Rb₃CoH₆ (Fm-3m), at 3 gigapascals by r2SCAN => onset of strong absorption (10 per μm) 4.549 eV, reflectance at 589 nm 10.64 %, refractive index at 589 nm 1.968, extinction coefficient at 589 nm 0.000, refractive index at 193 nm 1.261, extinction coefficient at 193 nm 0.794